Calculated properties

[r2SCAN+rVV10] hexagonal BN, lithium in an interstitial position (remark: this charge state isn't settled): distance from the Li atom to its nearest neighbour, B (charge 0) = 2.07 Å